crystal, symmetry, theory, remark, mixing energy relative to K₂WCl₆ and K₂WBr₆ in the Fm3̄m structure [meV per atom]
K₂WBr₅Cl, I4mm, DFT-PBE, doubtful: the cell and its end members may not have kept one structure, 1.758